{"compound": "surface reaction HCOOH* → HCO* + OH* on the (111) facet of Rh precovered with 1.9 acac nm⁻²", "system": "1.57 nm² cell, acac: acetylacetonate", "method": "harmonic transition-state theory on r²SCAN+rVV10//rev-vdW-DF2", "remark": "the same calculation in rev-vdW-DF2 missed its lab check on clean surfaces' barriers; any barrier to entering the layer is left out; the slab's lower magnetic state isn't used", "log10(reaction probability per collision from the gas) at 300 °C, site blocking by the layer ignored": 0.0}